First-principles data

r²SCAN+rVV10 run on orthorhombic Ag4Sr3Sb4(011) slab [Immm], terminated by SrAg over Sb finished: tensile surface stress averaged over directions = 1.1 N/m
r2SCAN run on hexagonal WNa6P4 [P63mc], neutral W vacancy, W-rich (remark: ends as P on W's site beside a vacancy of P) finished: change of net moment = 0.0 μB
r²SCAN+rVV10 with HSE06 band edges run on orthorhombic SnNa2K3P3 [Cmce], antisite Sn on the Na sublattice, site 8d at 0.24 0 0, in the growth that favours it most finished: formation energy with Fermi level at valence band top (charge +3) = -0.91 eV, formation energy with Fermi level at valence band top (charge +2) = -0.51 eV, formation energy with Fermi level at valence band top (charge +1) = 0.16 eV, formation energy with Fermi level at valence band top (charge 0) = 1.78 eV, formation energy with Fermi level at valence band top (charge -1) = 3.61 eV
r2SCAN run on orthorhombic HfO2 (hafnium(IV) oxide) [Pca21], substitutional Mg impurity at the Hf site next to a substitutional Mg impurity at the Hf site (remark: Mg_Hf–Mg_Hf(-4) may not be converged) finished: binding energy (positive if they attract) (Mg_Hf(-2) + Mg_Hf(-2) → Mg_Hf–Mg_Hf(-4)) = -0.66 eV